Computed values

* surface reaction CH3CH(CH3)OH_ads → CH3CH(CH2)OH_ads + H_ads on Rh(111) with 9.9 × 10¹⁴ cm⁻² of preadsorbed CO, 1.01 nm² of surface per periodic cell: harmonic transition-state theory on RPBE//rev-vdW-DF2 (remark: any barrier to entering the layer is left out; may be too fast, as any rise to the separated fragments isn't counted) common logarithm of the reaction probability per surface collision from the gas phase at 300 °C, layer blocking not included -24.5
* zinc blende BP, Li in an interstitial position (Li(i)): r²SCAN net atomic charge of Li from Bader analysis, defect charge state +1 0.83 e
* O diffusion along the coincidence interface of Cu(111) with Ti-terminated TiN(111), matched at 4:3 surface cells, rotated by 30°, TiN strained by -2.4% and -2.4%: r²SCAN (remark: this method missed its lab check; an idealized interface) activation energy for migration of interstitial O along [-101] 0.80 eV, activation energy for migration of interstitial O along [1-21] 0.80 eV
* gas-phase reaction Sn(NMe2)(OH)3 → Sn(NMe2)(OH)2 + OH: a collision-limit estimate on PBE0-D3(BJ) (remark: not checked against measurements) common logarithm of an upper bound on the high-pressure-limit rate constant in s⁻¹ at 200 °C -18.8, common logarithm of an upper bound on the high-pressure-limit rate constant in s⁻¹ at 300 °C -12.4, common logarithm of an upper bound on the high-pressure-limit rate constant in s⁻¹ at 400 °C -7.9
* hydroxylated α-cristobalite SiO2(101) (single silanols, 4.9 OH/nm²), gain peak (mostly the Si-H stretch of SiH3 bonded to O; the higher in wavenumber of 2 such) in the infrared difference spectrum (after less before, reacting groups only, field normal to the surface, 20 cm-1 line width) of the step O-H* + SiH3(NiPr2) → O-SiH3* + HNiPr2, cell covering 1.6 square nanometres: r2SCAN+rVV10 (remark: not checked against measurements; the product may have lower forms) gain in integrated IR intensity per cell, taken as that of one line of matching height 24 km/mol
* wurtzite-type AlN(0001) capacitor with Ti-terminated TiN(111) electrodes at zero bias, 10 cation layers thick, TiN (NaCl structure) strained to the film's in-plane lattice, single-domain state, abrupt interfaces, layer 1 on the negative bound-charge side: r2SCAN+rVV10 (remark: not checked against measurements) plane-resolved DOS at E = EF in cation plane no. 1 0.026 per eV per cation, plane-resolved DOS at E = EF in cation plane no. 2 0.0015 per eV per cation, plane-resolved DOS at E = EF in cation plane no. 3 0.00022 per eV per cation, plane-resolved DOS at E = EF in cation plane no. 4 2e-05 per eV per cation, plane-resolved DOS at E = EF in cation plane no. 5 2e-06 per eV per cation, plane-resolved DOS at E = EF in cation plane no. 6 3.5e-06 per eV per cation
* Cl adsorbed on clean Ni(111), coverage 1.6 nm⁻², simulation cell with a 0.62 nm² cross-section parallel to the surface: r2SCAN+rVV10 mean net atomic charge (Bader) before modification, surface Ni that gains 1 added Cl neighbours -0.04 e, mean net atomic charge (Bader) after modification, surface Ni with 1 added Cl neighbors 0.11 e, mean d(Ni–Ni) of intact back bonds, pre-modification, surface Ni receiving 1 added Cl 2.446 angstrom, ⟨d(Ni–Ni)⟩ of the intact back bonds after modification for surface Ni bonded to 1 of the added Cl atoms 2.468 angstrom
* low-density amorphous InGaZnO4 (5.53 g/cm³), Ga atom (neighbours O at 1.81, 1.82 and 1.83 Å; H at 1.73 Å; nearest metal Zn at 3.15 Å; 1.73 Å from the defect) at an O vacancy holding two H (charge +1; as two H on metals; the missing O was bonded to 1 Ga and 2 Zn; nearest metals Zn at 1.8 Å, Ga at 2.2 Å, Zn at 2.5 Å, Zn at 3.3 Å and Ga at 3.7 Å): r²SCAN (remark: a learned potential made the glass; the structure isn't a minimum in HSE06; this method's Ga and In couplings were 30 to 70% too small in two measured radicals; the isotropic part lacks core polarization; this form is never the stable one in HSE06) a_iso for ⁶⁹Ga -42.7 MHz, smallest-magnitude ⁶⁹Ga A-tensor principal value -18.2 MHz, intermediate-magnitude principal value of the ⁶⁹Ga hyperfine tensor -54.2 MHz, gallium-69 principal hyperfine parameter A of largest magnitude -55.6 MHz
* Cu2O(100) with a bridging OH density of 5.6 nm⁻², as a model of the native oxide on Cu, methoxo(methyl)bis(methylcyclopentadienyl)hafnium adsorbed, cell footprint 1.43 nm²: r2SCAN+rVV10 (remark: not checked against measurements) molecular ΔE_ads (negative for binding) -1.23 eV
* gaseous BCl3(OMe2), name: trichloro(dimethyl ether)boron: binary-encounter-Bethe (BEB) theory on Hartree-Fock orbitals with an ωB97M-V threshold (remark: not checked against measurements) 12 eV total electron ionisation (EI) cross-section 0.288 Å², 15 eV total electron ionisation (EI) cross-section 2.03 Å², 20 eV total electron ionisation (EI) cross-section 5.83 Å², 30 eV total electron ionisation (EI) cross-section 11.6 Å², 50 eV total electron ionisation (EI) cross-section 16.6 Å², 70 eV total electron ionisation (EI) cross-section 17.7 Å²
* gas-phase dissociative electron attachment e⁻ + In(O)Me → InMe⁻ + O: CCSD(T)//ωB97X-D3(BJ) (remark: not checked against measurements) thermochemical onset at 0 K 3.30 eV
* TeO2F(OH)3²⁻ (aq), octahedral, S = 0: B3LYP-D4/C-PCM with 12 explicit outer waters average first-shell Te–F distance 2.019 angstrom, mean Te–oxo bond distance 1.890 angstrom, average Te–OH bond length 2.004 angstrom, number of hydrogen bonds donated to outer-sphere water molecules 3, number of H-bonds accepted from outer-shell waters 9